First-principles data

We ran HSEsol on Pd2Ni(1 0 0) (I4/mmm) (4.1 Å film) and found that its electronic density of states near the Fermi level (within about 0.2 eV) is 0.346 states/eV per atom, its DOS spin polarization near E_F is -24.36 % and its largest local magnetic moment (spin contribution) is 1.503 μB. When Fe4Pd4Ni (I4/mmm) is calculated with SOGGA, the electronic density of states near the Fermi level (within about 0.2 eV) is 0.984 states/eV per atom, the DOS spin polarization near E_F is -69.30 % and the largest local magnetic moment (spin contribution) is 2.921 μB. We ran SG4 on the (10-10) surface of La3Pd2CuIn3 (P-62m) (19.7 Å film) and found that its electronic density of states near the Fermi level (within about 0.2 eV) is 0.750 states/eV per atom. When TaRu3(0001) (P6_3/mmc) (8.7 Å film) is calculated with DFT-PBEsol (remark: doubtful), the electronic density of states near the Fermi level (within about 0.2 eV) is 0.953 states/eV per atom. We ran DFT-r2SCAN on a (100) surface slab of PdAuAg (about 9 Å thick (on the ordered crystal's own axes), with Mg for the outermost Ag) and found that its electronic density of states near the Fermi level (within about 0.2 eV) is 0.369 states/eV per atom. When cobalt digermanide(1 0 0) (C2/m) (10.8 Å film) is calculated with DFT-PBEsol, the electronic density of states near the Fermi level (within about 0.2 eV) is 0.553 states/eV per atom. When η-trimanganese dinitride(1 1 0) (5.9 Å film) is calculated with DFT-HSE06 (remark: not the ground state), the electronic density of states near the Fermi level (within about 0.2 eV) is 0.256 states/eV per atom, the DOS spin polarization near E_F is 43.51 % and the largest local magnetic moment (spin contribution) is 3.968 μB. We ran DFT-PBEsol on Ta3NbMn2(1 0 1) (P4/mmm) (11.7 Å film) and found that its electronic density of states near the Fermi level (within about 0.2 eV) is 0.956 states/eV per atom. We ran DFT-PBEsol on the (10-11) surface of Ni2AuSn2Sb2 (R-3m) (11.0 Å film) and found that its electronic density of states near the Fermi level (within about 0.2 eV) is 0.543 states/eV per atom. When AuAl(1 1 0) (I4/mcm) (12.3 Å film) is calculated with HSE03+SOC (remark: doubtful), the electronic density of states near the Fermi level (within about 0.2 eV) is 0.267 states/eV per atom. We ran vdW-DF3-opt1 on MgTaIr2(1 1 0) (P4/mmm) (4.2 Å film) and found that its electronic density of states near the Fermi level (within about 0.2 eV) is 0.665 states/eV per atom. We ran r2SCAN+SOC on LaIrGe2 (Cmcm) and found that its electronic density of states near the Fermi level (within about 0.2 eV) is 0.500 states/eV per atom. When CrMoCN(11-20) (P3m1) (7.0 Å film) is calculated with r2SCAN+rVV10, the electronic density of states near the Fermi level (within about 0.2 eV) is 0.514 states/eV per atom. We ran HISS on Zr3Nb2N5(1 0 0) (C2/m) (18.4 Å film) and found that its electronic density of states near the Fermi level (within about 0.2 eV) is 0.192 states/eV per atom. When Zr6GeSb2(10-10) (P-62m) (19.5 Å film) is calculated with DFT-PBEsol, the electronic density of states near the Fermi level (within about 0.2 eV) is 0.692 states/eV per atom. When Ag5F6(0 1 0) (C2/m) (14.6 Å film) is calculated with HISS, the electronic density of states near the Fermi level (within about 0.2 eV) is 0.340 states/eV per atom.